Crystal & Space group & Case & Functional & Result \\
\hline
sodium cadmium protactinium sulfide Na₃Cd₂PaS₆ & No. 12 & - & r2SCAN+SOC & spin splitting ΔEVB 0.00 meV; linear spin-splitting coefficient for holes 0.00 eV Å; conduction band spin-splitting energy 0.00 meV; conduction band spin splitting parameter αc 0.00 eV Å \\
CaAu4Bi & F-43m & - & DFT (r2SCAN) & C11 129 GPa; C12 86.5 GPa; C44 30.5 GPa \\
palladium tin arsenide PdSnAs & No. 14 & - & DFT (r2SCAN) & reflectivity at 450 nm 56 %; reflectivity at 550 nm 56 %; reflectivity at 633 nm 55 %; reflectivity at 650 nm 55 % \\
silver lead tin bromide Ag₂PbSnBr₆ & No. 148 & 119Sn nuclear gamma resonance (NGR) spectrum & r2SCAN+rVV10 & δIS (Sn, rel. to CaSnO₃ or SnO₂) 4.17 mm/s; QS(Sn) 0.06 mm/s; Sn-site Vzz -0.70 ×10²¹ V/m²; EFG asymmetry parameter η at the Sn site 0.00 \\